First-principles data

MgS (P4_2/mnm), (101) facet, 10.5 Å film | LDA (VWN) (remark: doubtful: it includes the strain energy of another functional's geometry) | γ_surf: 0.69 J m⁻²
FeCoNi6 (Cmcm) | EAM (force field) | bulk modulus B_0: 172 GPa
Nb4CoAs (P4/mcc), (101) surface, 3.9 Å film | DFT-PBEsol | DOS within ~0.2 eV of E_F: 1.006 states/eV per atom
Hf2TaSe6, neutral selenium vacancy (V_Se) in a sheet, 36-atom cell | DFT-r2SCAN (remark: doubtful) | work function Φ: 4.83 eV
4Ha-TaSe2, antimony replacing selenium (Sb_Se) (site 3 of 4), 1 in 24 | r2SCAN+D3(BJ) | DOS within ~0.4 eV of E_F: 0.658 states/eV per atom
Ca4Cu2S3O3 (C2) | DFT-r2SCAN | ΔH_f: -1.92 eV/atom
In2AsSb (P4/nmm), S substituting for As, 1 in 8 | PET-MAD-S 1.6 (machine-learned potential) | ΔE_sub: -0.51 eV
MgSiO3 post-perovskite, bismuth replacing silicon (Bi_Si), 8.33% Bi | DFT-r2SCAN | net spin magnetisation per cell: 1 μB | largest local spin magnetic moment μ_spin: 0.181 μB
Mn2AgAl3 (P4/mmm), (110) surface, 7.8 Å film | DFT-PBEsol | magnetization M: 0.87 μB per atom
OsAl, film, in (110) orientation,, about 11 Å thick, with Ru for the outermost Os | DFT (LDA) | DOS within ~0.2 eV of E_F: 0.890 states/eV per atom
Ta2MoPd (P4/mmm), (110) facet, 6.9 Å film | DFT-HSE06 | calculated E_g: 0.00 eV
KBr3 (R-3m), neutral bromine vacancy (V_Br) (4-fold site), 32-atom cell | DD-RSH-CAM | calculated electronic gap between occupied and empty levels: 3.924 eV | net spin magnetisation per cell: 1 μB | largest local spin magnetic moment μ_spin: 0.369 μB
Ba2LiAg3Ge4 (P-4m2) | SCAN (remark: doubtful: it includes the strain energy of another functional's geometry) | ΔH_f: -0.36 eV/atom
NbCu2 (P6_3/mmc) | DFT-r2SCAN | lattice constant a: 4.857 Å | cell parameter along the c axis: 7.958 Å | mass per unit volume: 8.988 g/cm³ | mean nearest-neighbour (NN) spacing: 2.535 Å | shortest interatomic distance d_min: 2.399 Å
Ba2Au4ZnGa3 (C222), silicon replacing gallium (Si_Ga) (4-fold site), 1 in 9 | DFT-HSE06 | DOS within ~0.4 eV of E_F: 0.409 states/eV per atom
Ge3N4, film, in (0001) orientation,, about 8 Å thick, with P for the outermost N | DFT-HSE06 | electron affinity χ: 4.39 eV